Calculated properties

ScVO4 (space group Cmcm) was studied in LDA+U (remark: doubtful: it includes the strain energy of another functional's geometry), where its relative total energy (I41/amd phase taken as zero) equals 30.68 meV atom⁻¹.